Compound  Space group  Case  Theory  Result
In₄P₂BiSb  P4̄m2  -  PBEsol+D3  formation energy -0.03 eV per atom
CoPt₄Ni  P4/mmm  +2.25% [100] uniaxial strain, lateral dimensions fixed  r2SCAN  magnetic moment 0.74 μB per atom
InAl₄Sb₃As₂  I4̄m2  -  HSE06  elastic constant C13 43.94 GPa; elastic constant C33 90.44 GPa; elastic constant C44 43.13 GPa; Poisson's ratio (Hill average) 0.261; Vickers hardness (empirical estimate) 5.140 GPa; longitudinal speed of sound in a polycrystal 4.883 km/s
KGeO6I  P312  +1.2% uniaxial strain along [1-100]  OFR2  energy relative to the unstrained cell 0.750 meV/atom; uniaxial stress, positive in tension 1.633 GPa
MgHfN₂  R3̄m  -  M06  calculated smallest direct gap 4.323 eV
CdZn₂SeTe₂  P3m1  -  HSE12s  calculated smallest direct gap 1.123 eV
Cu₂Al₃  P3̄m1  -  LAK  formation energy -0.15 eV per atom
LaPd₂Al  Pmmn  at the lattice parameters of SrPd₂Al  PBEsol  electron-phonon coupling constant λ 0.399; electrons' mean free path at 300 K 5.813 nm
perovskite Ti₃AlC  -  under uniaxial strain of +2.25% in the [110] direction  SevenNet-l3i5 (machine-learned potential)  energy relative to the unstrained cell 3.852 meV/atom; uniaxial stress, positive in tension 3.723 GPa
CdCuTeF  P4/nmm  -  PET-MAD-S 1.6 (machine-learned potential)  elastic constant C11 143.2 GPa; elastic constant C12 74.80 GPa; elastic constant C13 75.16 GPa; elastic constant C33 122.2 GPa; elastic constant C44 6.32 GPa
ordered ZrAs₀.₅P₀.₅  R3m  -  PBEsol  calculated band gap 0.00 eV
Pt3Cu2  R-3m  at 16 GPa  optB86b-vdW  calculated band gap 0.00 eV